Computed values

r2SCAN+rVV10 gives Na3Li3Zn2NiO6 (No. 157) an electronic density of states near the Fermi level (within about 0.4 eV) of 0.185 states/eV per atom, a spin polarization near the Fermi level of -99.98 % and a largest local spin magnetic moment μ_spin of 1.555 μ_B.

HSE gives a neutral Ge vacancy in CaPdRhGe2 (No. 119) (25-atom host supercell) an electronic density of states near the Fermi level (within about 0.4 eV) of 0.408 states/eV per atom.

OFR2 predicts that TaVMo (No. 74) has an electronic density of states near the Fermi level (within about 0.4 eV) of 0.550 states/eV per atom.

optB88-vdW predicts that CuFe2S3 (No. 62) (remark: doubtful: the run may have ended in a false, metastable or unconverged electronic or spin state) has an electronic density of states near the Fermi level (within about 0.4 eV) of 0.700 states/eV per atom.